Co1 Ir2 Ti4 [R-3m] was studied in PET-OMat-S (machine-learned potential), where its min. optical phonon freq. at Γ (imag. as negative) equals 87.37 1/cm.
C51H33Cl3O4S4 [P1] was studied in DFT (LDA), where its me* equals 5.35 mₑ.
Within DFT-r2SCAN, A15 V3Sn (-1.5% equibiaxial strain in (111)) is found to have an E_strain of 2.741 meV atom⁻¹ and an avg. in-plane stress (+ = tension) of -1.598 GPa.
Ba2 Mg1 O6 Se1 [Fm-3m] was studied in DFT (LDA), where its calculated band-gap energy equals 1.0 eV.
Hg3Zn4Te7 [Cm] was studied in Stillinger-Weber (force field), where its min. optical phonon freq. at Γ (imag. as negative) equals 34.26 1/cm.
Within vdW-DF-cx, orthorhombic CdP2 (at a pressure of 1 GPa) is found to have a me* of 0.50 mₑ.
Within PET-OMat-S (machine-learned potential), Cr1 Ir7 [Fm-3m] is found to have a volume of 14 Å^3/atom.
GaBr2 [P-3m1] was studied in DFT (LDA), where its volume equals 25 Å^3/atom.
Within DFT-PBEsol, Cr1 Pt6 Zr1 [P4/mmm] (constrained to the VCrPt6 lattice) is found to have an average distance from each atom to its closest neighbor of 2.708 angstrom and a Zr-site bond length averaged over the 12 nearest neighbours of 2.756 angstrom.
Within DFT-PBEsol, Bi1 O6 Sb1 Sc2 [R3] is found to have a calculated minimum direct energy gap of 2.952 eV.
CsTmS2 [R-3m] (-1% biaxial strain in the (0001) plane) was studied in r2SCANh, where its net magnetic moment μ equals 0.5 μB per atom.
Cu4CdHgI8 [Amm2] was studied in GFN1-xTB (tight binding), where its K0 equals 20 GPa.